First-principles data

PBEsol ΔSCF on r2SCAN geometries predicts that a P substitutional on Al (P_Al) in α-alumina [R-3c] (charge -4, atom: O with 3 Al at 1.76 to 2.02 Å, 1 P at 1.81 Å and 1 O at 2.22 Å, 1.8 Å from the defect) (remark: such values missed their lab check) has a core-level O 1s binding-energy shift (relative to the perfect crystal) of -2.30 eV.
r2SCAN ΔSCF predicts that a defect pair of interstitial O and a Si substitutional on Ga (O_i–Si_Ga) in monoclinic InGaZnO4 (IGZO) [P2/m] (Ga and Zn ordered in rows, charge +1, on the O site with 1 Ga at 1.94 Å and 3 In at 2.21 to 2.23 Å, atom: O with 1 O at 1.44 Å, 1 Si at 1.76 Å and 1 In at 2.26 Å, part of the defect) (remark: such values missed their lab check) has a core-level O 1s binding-energy shift (relative to the mean over O's sites in the perfect crystal) of 2.55 eV, an initial-state part of the O 1s shift (relative to the mean over O's sites in the perfect crystal) of 2.02 eV and a final-state (screening) part of the O 1s shift (relative to the mean over O's sites in the perfect crystal) of 0.53 eV.
PBEsol ΔSCF on r2SCAN+rVV10 geometries predicts that an O atom (in CH3O3S; bonded to S, and to Hf of the surface; one of 2 alike) of reacted MeSO3H (split into CH3O3S (on Hf) and H (on O)) on HfO2 (amorphous, 6.7 surface OH per nm²) (coverage 0.84 per nm²) (remark: not checked against measurements; one small patch, and a learned potential made the glass; other products may be lower) has a core-level O 1s binding-energy shift (relative to O bonded to S in gaseous MeSO3H) of -2.30 eV.
HSE06 ΔSCF on r2SCAN geometries predicts that a Hf substitutional on Ti (Hf_Ti) in rutile titanium dioxide (charge 0, atom: O with 2 Ti at 1.94 to 1.95 Å and 1 Hf at 2.05 Å, 2.1 Å from the defect) (remark: such values missed their lab check) has a core-level O 1s binding-energy shift (relative to the perfect crystal) of 0.03 eV.
HSE06 ΔSCF on r2SCAN+rVV10 geometries predicts that an O atom (in C2H6AlO; bonded to H and Al; accepting an H bond from O) of the adsorbed product of the step O-AlEt2* + H2O → O-AlEt(OH)* + C2H6 (earlier: AlEt3 monomer binds at O-H and loses Et as C2H6) on α-cristobalite SiO2(101) with 4.9 Q³ silanols/nm² (coverage 0.61 per nm²) (remark: not checked against measurements; the product may have lower forms) has a core-level O 1s binding-energy shift (relative to O bonded to 2 H in gaseous H2O) of -2.27 eV.
HSE06 ΔSCF on r2SCAN+rVV10 geometries gives an O atom (in C2H5O2; bonded to H and C) of reacted acetic acid (turned into C2H5O2 (with H from the slab, on Si)) on (100)-oriented Si0.5Ge0.5 in the 2×1 dimer reconstruction with one chemisorbed H at every dimer atom (coverage 0.82 per nm²) (remark: not checked against measurements; one random arrangement of the alloy; other products may be lower) a core-level O 1s binding-energy shift (relative to O bonded to H and C in gaseous AcOH) of -2.52 eV.
HSE06 ΔSCF on r2SCAN geometries predicts that an O atom (neighbours Zn at 1.93 Å (which has 4 O), Zn at 1.95 Å (4 O), In at 2.14 Å (6 O), Ga at 2.16 Å (5 O); 3.12 Å from the defect) at an O vacancy (charge 0; the missing O was bonded to 1 Ga and 2 Zn; nearest metals Ga at 1.6 Å, Zn at 1.6 Å, Zn at 2.8 Å, Zn at 3.0 Å and Zn at 3.3 Å) in amorphous In-Ga-Zn oxide (In:Ga:Zn = 2:1:1) (remark: not checked against measurements; a learned potential made the glass) has a core-level O 1s binding-energy shift (relative to its element's mean in the defect-free film) of -0.17 eV.
r2SCAN ΔSCF predicts that an O atom (neighbours Zn at 2.02 Å (which has 4 O), In at 2.15 Å (5 O), In at 2.15 Å (6 O), In at 2.17 Å (5 O)) in amorphous mixed oxide of indium, gallium and zinc in the atomic proportions 1:1:2 (defect-free, quenched sample 2) (remark: not checked against measurements; a learned potential made the glass) has a core-level O 1s binding-energy shift (relative to its element's mean in the defect-free film) of 0.18 eV.
PBEsol ΔSCF on HSE06 geometries predicts that an O atom (bonded to 2 Si at 1.63 Å with an angle of 135°; 4.0 Å from the defect's centre; 4.5 Å into the amorphous SiO2 from the interface) at interstitial H (charge +1; 6.7 Å into the amorphous SiO2 from the interface) in a stack of m-HfO2(001)/a-SiO2 heterostructure (remark: atoms' shifts narrowly missed their lab check; one small model of the interface; includes this model's interface dipole) has a core-level O 1s binding-energy shift (relative to the mean line inside the monoclinic HfO2 without the defect) of 2.65 eV, an initial-state part of the O 1s shift (relative to the mean line inside the monoclinic HfO2 without the defect) of 1.03 eV and a final-state (screening) part of the O 1s shift (relative to the mean line inside the monoclinic HfO2 without the defect) of 1.62 eV.
PBEsol ΔSCF on HSE06 geometries gives an O atom (bonded to 2 Al at 1.71 to 1.73 Å with an angle of 140°; 1.5 Å into the amorphous Al2O3 from the interface at the N face (000-1) of GaN) in a stack of Al2O3 on GaN(0001) (remark: atoms' shifts narrowly missed their lab check; one small model of the interface; the glass has partly ordered) a core-level O 1s binding-energy shift (relative to the mean line inside the amorphous Al2O3) of -1.45 eV, an initial-state part of the O 1s shift (relative to the mean line inside the amorphous Al2O3) of -1.04 eV and a final-state (screening) part of the O 1s shift (relative to the mean line inside the amorphous Al2O3) of -0.41 eV.
LAK ΔSCF on r2SCAN geometries predicts that an O atom (neighbours Ga at 1.84 Å (which has 4 O), Zn at 1.91 Å (4 O), In at 2.16 Å (5 O); 3.35 Å from the defect) at interstitial H (charge -1; as H on metal; nearest metals In at 1.8 Å, Zn at 2.3 Å, In at 2.8 Å, Zn at 3.0 Å and Zn at 3.1 Å) in amorphous mixed oxide of indium, gallium and zinc in the atomic proportions 4:2:3 (remark: not checked against measurements; a learned potential made the glass; usually not the lowest form at this charge; without the cell's charged background, about 0.2 eV higher per unit of positive charge) has a core-level O 1s binding-energy shift (relative to its element's mean in the defect-free film) of 0.61 eV.
PBEsol ΔSCF on r2SCAN geometries gives an O atom (bonded to 1 Nb at 1.80 Å and 1 Ti at 1.97 Å with an angle of 122°; bonded to the added Nb; 1.9 Å into the monoclinic HfO2(010) from the electrode's outer plane) at Nb on Hf's site (2.9 Å into the monoclinic HfO2(010) from the electrode's outer plane) in a stack of monoclinic HfO2(010) between TiN(001) electrodes with 3.7 more O per nm² (remark: atoms' shifts narrowly missed their lab check; one small model of the interface; the shift's zero is unsure by a few tenths of an eV) a core-level O 1s binding-energy shift (relative to the mean line 3 to 5.5 Å from the metal in the monoclinic HfO2(010) without the defect) of -0.43 eV, an initial-state part of the O 1s shift (relative to the mean line 3 to 5.5 Å from the metal in the monoclinic HfO2(010) without the defect) of 0.34 eV and a final-state (screening) part of the O 1s shift (relative to the mean line 3 to 5.5 Å from the metal in the monoclinic HfO2(010) without the defect) of -0.77 eV.
r2SCAN ΔSCF on r2SCAN+rVV10 geometries predicts that an O atom (in O2S; bonded to S, and to Cu of the surface; one of 2 alike) of reacted SO2Cl2 (split into O2S (on Cu) and 2 × Cl (on Cu)) on Cu(111) (clean surface) (coverage 1.14 per nm²) (remark: not checked against measurements; other products may be lower) has a core-level O 1s binding-energy shift (relative to O bonded to S in gaseous SO2Cl2, after adding the adsorbate-free surface's work function) of -3.93 eV, an initial-state part of the O 1s shift (relative to O bonded to S in gaseous SO2Cl2, after adding the adsorbate-free surface's work function) of 0.11 eV and a final-state (screening) part of the O 1s shift (relative to O bonded to S in gaseous SO2Cl2, after adding the adsorbate-free surface's work function) of -4.04 eV.
HSE06 ΔSCF on r2SCAN geometries gives a defect pair of a Li substitutional on Zn and a Ga substitutional on Zn (Li_Zn–Ga_Zn) in B4 zinc oxide (charge 0, atom: O with 1 Ga at 1.84 Å, 2 Zn at 1.98 Å and 1 Li at 2.06 Å, 1.8 Å from the defect) (remark: such values missed their lab check) a core-level O 1s binding-energy shift (relative to the perfect crystal) of 0.21 eV.
r2SCAN ΔSCF on HSE06 geometries predicts that an O atom (bonded to 2 Si at 1.63 to 1.68 Å with an angle of 121°; 3.3 Å from the defect's centre; 0.5 Å into the Si from the interface) at a Si dangling bond (backed by three Si, a model of the Pb1 centre) (charge 0; spin moment 1 μB; 1.1 Å into the Si from the interface) in a stack of SiO2 on Si(001) under 1.5% biaxial tension (remark: atoms' shifts narrowly missed their lab check; one small model of the interface; the mean of any spin-split line; includes this model's interface dipole) has a core-level O 1s binding-energy shift (relative to the mean line inside the amorphous SiO2 without the defect) of -1.57 eV.